DFT results

Task: estimate the r2SCAN meta-GGA result for Ti3MoC3 in Cmcm.
Answer: E_f -0.8 eV/atom

Q: What does r²SCAN+rVV10 give for CsKSn2S3 in R32?
A: The ρ_calc is 3.36 g/cm3 and the cohesive energy Ec is 3.42 eV/atom.